First-principles data

IrCu3 (space group P63/mmc) by MACE-MPA-0 (machine-learned potential) => cell volume per atom 12.6 Å³/atom
MgCdZn₂S₄ (space group R3m, #160), -3.6% uniaxial strain along [11-20] by DFT-LDA => cell volume per atom 20.4 Å³/atom